Calculated properties

Within DFT (PBEsol), the band of the skeletal bend at N bonded to two C and Hf (mixed with the skeletal bend at Hf bonded to two N and two O; one mode per cell) at the reacting site before the step O-H* + (O)2Hf(NEtMe)2* → (O)3Hf(NEtMe)* + HNEtMe (earlier: Hf(NEtMe)4 binds at O-H and loses NEtMe as HNEtMe, then the grafted group loses NEtMe as HNEtMe to another O-H) on amorphous SiO2 surface carrying 4.1 × 10¹⁴ OH/cm² (lateral cell size 1.5 nm²) (remark: not checked against measurements; one small patch, and a learned potential made the glass) is found to have an IIR per cell (E ⊥ surface) of 4.3 km/mol. An ordered alloy formed by replacing 1 out of every 16 Cu atoms with Ni in Cu [Fm-3m] (charge-neutral Cu15Ni supercell (Im-3m) under uniaxial tensile stress along [110]) was studied in RPBE, where its true stress in tension at 8.8% strain equals 4.63 GPa and its true stress in tension at 10% strain equals 4.29 GPa. Within optB88-vdW//rev-vdW-DF2, the reaction C2H6* → C2H5* + H* on Si/Ti-terminated C54-TiSi2(131) (axes a < b < c) (remark: the same calculation in rev-vdW-DF2 missed its lab check; the barrier may be too low, as DFT didn't follow the whole path) is found to have an energy barrier for the surface reaction from the adsorbed initial state of 0.92 eV and an apparent activation barrier, referenced to the gas-phase reactant of 0.30 eV. Within PBEsol on HSE06 geometries, Ca on Ga's site next to Mg on Ga's site in wurtzite GaN [P63mc] (charge -1, spin 1/2, about Cs symmetry, nucleus: Ga with 4 N at 1.94 to 1.95 Å, 3.35 Å from the atom with the most spin) (remark: the isotropic part lacks core polarization) is found to have an isotropic hyperfine parameter a(⁶⁹Ga) of -13.2 MHz and an anisotropic part (A∥ − a_iso)/2 of the ⁶⁹Ga hyperfine interaction of 0.53 MHz. O bound to the Si vacancy in C2 Si1 Ti3 [P63/mmc] (O coordinated by 3 Ti, vacancy formation energy included, O referenced to O2 gas and removed Si to elemental Si) was studied in PBEsol on rescaled r2SCAN geometries (remark: not checked against measurements), where its solution energy without ZPE correction equals -1.42 eV and its solution energy including r2SCAN zero-point energy equals -1.39 eV. Within HSE06 ΔSCF on r2SCAN+rVV10 geometries, a Cl atom (bonded to Cu of the surface) of reacted SiCl4 (split into Cl3Si (on Cu and O) and Cl (on Cu)) on bare, unpassivated (111) Cu2O (surface concentration Γ = 0.81 nm⁻²) (remark: not checked against measurements; another termination may be more stable; the surface is metastable, as it has a lower form; includes a rearrangement of the slab; other products may be lower) is found to have a Cl 2p3/2 binding energy minus that of Cl bonded to Si in gaseous SiCl4 of -3.67 eV. An N atom (in C2H6N; bonded to 2 C, and to Si of the surface) of reacted HfCp(NMe2)3 (split into C9H17FHfN2 (with F from the slab, with no bond to the surface) and C2H6N (on Si)) on Si(100)-(2×1), with one F on each dimer atom (coverage 0.85 per nm²) was studied in HSE06 ΔSCF on r2SCAN+rVV10 geometries (remark: not checked against measurements; other products may be lower), where its core-level N 1s binding-energy shift relative to N bonded to 2 C and Hf in gaseous HfCp(NMe2)3, a mean over 3 such atoms equals 1.16 eV. Within HSE06-D3(BJ)//r2SCAN+rVV10, the reaction Zr(CH3COO)2* + F* + CH3COOH(g) → Zr(CH3COO)3* + HF(g) at a top Zr atom (originally bonded to 6 F) on ZrF4 (β polymorph), (100) surface (lateral cell area of 1.54 nm²) (remark: not checked against measurements) is found to have a ΔE_rxn for the ligand-uptake step of -0.28 eV. When Al1 P1 (F-43m) is measured, the band gap is 2.5 eV (sphalerite, 298 K). Within DFT (r2SCAN), Al1 P1 [F-43m] (remark: on a k-mesh that may miss the band edges) is found to have a calculated band gap of 1.92 eV. The band of the C-C stretch of CH bonded to two C and two Ru (mixed with the bend of CH bonded to two C and two Ru; C-C stretch of CH bonded to two C and Ru; one mode per cell) at the reacting site after the step RuCp2 → C10H9Ru* + H* (RuCp2 dissociates at a C-H bond of a ring) on p(2×2)-O on Ru(0001) at a quarter monolayer in hcp hollows (lateral cell size 1.0 nm²) was studied in DFT (PBEsol) (remark: the product may have lower forms), where its average bond length for the stretching mode equals 1.481 Å. Nb on Hf's site next to Si on Hf's site in monoclinic HfO2 [P21/c] (charge -2, spin 1/2, about C1 symmetry, nucleus: Nb with 7 O at 2.09 to 2.30 Å, part of the defect and with the most spin) was studied in r2SCAN on HSE06 geometries (remark: may be spin-contaminated), where its N↑ − N↓ in the atom's Voronoi cell equals 1.454 electrons. Within rev-vdW-DF2//r2SCAN+rVV10, the reaction W(CO)3* → W(CO)3(g) at the added W atom (originally bonded to 4 W) on W(110) slab with an adatom (lateral cell area of 1.77 nm²) (remark: not checked against measurements; a state may be metastable) is found to have an etch product desorption energy of 7.12 eV. HF + H3PO4 attack on the B-O bond of the borosilicate glass cluster BF2-OSi(OH)3, aqueous phase (microsolvated by 3 additional H2O, c(preassociated etchant) = 1 mol/L, associative path) was studied in B3LYP-D4/C-PCM (remark: this method missed its lab check; rough, as its top isn't a saddle), where its Gibbs free energy at 25 °C of the upper point relative to the lower point (points taken from the ωB97M-V barrier) equals 93.9 kJ/mol. Within DFT (r2SCAN), an O atom (bonded to 4 Zn; 3.44 Å from the defect) at an O vacancy (charge 0; the missing O was bonded to 4 Zn; nearest metals Zn at 1.6 Å, Zn at 1.9 Å, Zn at 1.9 Å, Zn at 3.0 Å and In at 3.6 Å) in amorphous In-Ga-Zn-O (In:Ga:Zn = 1:1:4) (remark: such values missed their lab check; a learned potential made the glass) is found to have a ¹⁷O C_Q of 2.23 MHz and a quadrupole asymmetry parameter η of 0.50. Within hybrid DFT (HSE06), a substitutional chlorine atom in trigonal Te (remark: an unsure finite-size correction; spin-orbit coupling matters here, and is left out; a charge may not be stable; this method missed its lab check) is found to have a trap depth Ec − Et (+1/0) of 0.22 eV and a trap depth Ec − Et (0/-1) of 0.14 eV. Within DFT (LDA), the polar Pca2₁ phase of HfO2 with 6.25 cat.% Li and compensating vacancies on 4.69% of O sites (unstressed, one Hf30Li2O61 SQS, uniform polarization inversion, polar → tetragonal → reversed polar) (remark: the same calculation in r2SCAN+rVV10 missed its lab check; the tetragonal structure is distorted; real films switch at far lower fields) is found to have a theoretical intrinsic coercivity from the steepest slope of the polarization-reversal path, forward of 9.2 MV/cm and an intrinsic Ec from the steepest slope of the path (backward) of 12.8 MV/cm. Within TASK, an As vacancy close to the interface between Al2O3 and the cation-terminated (001) surface of In0.5Ga0.5As (7.9 Å into the In0.5Ga0.5As from interface 1, its upper cation-terminated (001) face against Al2O3) (remark: one site in one model; one charge is only metastable; the defect moves or rebonds away from this site; the same calculation in HSE06 missed its lab check) is found to have a -1/-3 trap level above the In0.5Ga0.5As valence band edge of 0.98 eV and a -2/-3 trap level above the In0.5Ga0.5As valence band edge of 0.90 eV. Within hybrid DFT (HSE06), chromium at an interstitial site in 3R-InSe (remark: a lower state may be missing; a further charge may be stable; this method missed its lab check) is found to have a maximum stable charge state of 2 e and a lowest stable charge state of 0.00 e. Interstitial Co in cubic Y2O3 [Ia-3] was studied in r2SCAN with HSE06 band edges (remark: a lower state may be missing; a charge may not be stable; the carriers may be the host's own; a further charge may be stable), where its lowest stable charge state equals -2 e. Within ωB97M-V//ωB97X-D3(BJ), the gas-phase protolysis Rh(MeCp)(chd) + CH3SH → Rh(CH3S)(chd) + MeCpH (MeCpH: 1-methylcyclopentadiene, chd: 1,3-cyclohexadiene) (remark: this method missed its lab check on activation energies; the saddle lies below the separated products; part of the path wasn't followed, so the barrier may be higher) is found to have an activation enthalpy at 298 K relative to the separated reactants on the singlet surface of 92.1 kJ/mol. Within HISS, Si_C near the 4H-SiC(11-20)/SiO2 interface (6.8 Å inside the 4H-SiC as measured from interface 1, site with 4 bonds to Si) (remark: one site in one model; the same calculation in HSE06 missed its lab check) is found to have a (+1/0) charge transition level above the VBM of 4H-SiC of 0.42 eV. Within LAK on r2SCAN geometries, an In atom (bonded to 6 O; 3.48 Å from the defect) at an O vacancy holding two H (charge 0; as two H on metals; the missing O was bonded to 4 Zn; nearest metals Zn at 1.7 Å, Zn at 2.0 Å, Zn at 2.1 Å, Zn at 2.6 Å and In at 3.1 Å) in a-InZnO (In:Zn = 1:5) (remark: such values missed their lab check, which had only other elements; a learned potential made the glass) is found to have a ¹¹⁵In NMR quadrupolar coupling parameter C_Q of 117 MHz. Within r2SCAN+rVV10, a surface O atom (bonded to 2 Ti; 3.5 Å below the adsorbate-free surface's top heavy atom) beside intact adsorbed acetylacetone (enol) on fluorinated anatase TiO2 (101) with 5.2 terminal F per nm² plus 5.2 bridging F per nm² (surface concentration Γ = 0.86 nm⁻²) (remark: a bond of the surface opens) is found to have a shortest O–Ti bond of 1.81 Å and a largest bond length d(O–Ti) of 1.85 Å. Within G0W0@ωB97X-D3(BJ)//ωB97X-D3(BJ), gaseous S(OEt)2 (name: diethoxosulfur) (remark: not checked against measurements) is found to have a binding energy of occupied level 14, counted from the highest, with levels of like energy grouped of 20.8 eV, a binding energy of occupied level 15, counted from the highest, with levels of like energy grouped of 21.6 eV, a binding energy of occupied level 16, counted from the highest, with levels of like energy grouped of 24.4 eV, a binding energy of occupied level 17, counted from the highest, with levels of like energy grouped of 24.9 eV, a binding energy of occupied level 18, counted from the highest, with levels of like energy grouped of 31.4 eV and a binding energy of occupied level 19, counted from the highest, with levels of like energy grouped of 32.7 eV.